Simulation summary

Within DFT-r2SCAN, the point defect Pdᵢ[0] in rhombohedral BaMgPdZn (R3m) (relative to the pure elements, supercell of 32 atoms) is found to have an E_form of -0.13 eV.